With DFT (r2SCAN), we obtain for an O atom (bonded to 2 In and 1 Zn at 1.91 to 2.08 Å) in amorphous InGaZnO₄ with a low mass density of 5.53 g cm⁻³ (quenched sample no. 2, free of defects) (remark: such values missed their lab check; a learned potential made the glass) a quadrupole coupling C_Q of ¹⁷O of 4.65 MHz and a field-gradient asymmetry η of 0.61.